DFT results

W2TaSi2C5 (P3m1)
functional: SevenNet-l3i5 (machine-learned potential)
elastic tensor component C44: 30.49 GPa
ν_VRH: 0.397
v_L (polycrystal): 5.985 km/s
polycrystalline shear wave velocity: 2.475 km/s
Debye temperature from elastic wave velocities: 362.6 K

Cd1 Pt2 Sc1 (I-4m2, no. 119)
functional: MACE-MPA-0 (machine-learned potential)
elastic tensor component C44: 56.17 GPa
ν_VRH: 0.350
v_L (polycrystal): 3.957 km/s
polycrystalline shear wave velocity: 1.900 km/s
Debye temperature from elastic wave velocities: 245.4 K

N1 Ti3 (R-3c, no. 167)
functional: SevenNet-0 (machine-learned potential)
elastic tensor component C44: 43.73 GPa
ν_VRH: 0.347
v_L (polycrystal): 6.491 km/s
polycrystalline shear wave velocity: 3.143 km/s
Debye temperature from elastic wave velocities: 437.9 K

As2 Cu1 In3 S2 (P-4m2, no. 115)
functional: SevenNet-l3i5 (machine-learned potential)
elastic tensor component C44: 28.59 GPa
ν_VRH: 0.326
v_L (polycrystal): 4.171 km/s
polycrystalline shear wave velocity: 2.119 km/s
Debye temperature from elastic wave velocities: 240.3 K

B2 Ir2 La1 N1 (I4/mmm, no. 139)
functional: PET-OMAD-S (machine-learned potential)
elastic tensor component C44: 52.90 GPa
ν_VRH: 0.345
v_L (polycrystal): 4.941 km/s
polycrystalline shear wave velocity: 2.406 km/s
Debye temperature from elastic wave velocities: 345.4 K

AgCoP (P4/nmm)
functional: PET-OMat-S (machine-learned potential)
elastic tensor component C44: 24.71 GPa
ν_VRH: 0.398
v_L (polycrystal): 4.361 km/s
polycrystalline shear wave velocity: 1.794 km/s
Debye temperature from elastic wave velocities: 250.2 K

Hf1 N2 Zn1 (R-3m, no. 166)
functional: GAM
elastic tensor component C44: 5.65 GPa

Al3 La1 Si1 (I4mm, no. 107)
functional: PET-MAD-S 1.6 (machine-learned potential)
elastic tensor component C44: 31.55 GPa
ν_VRH: 0.329
v_L (polycrystal): 5.585 km/s
polycrystalline shear wave velocity: 2.823 km/s
Debye temperature from elastic wave velocities: 347.6 K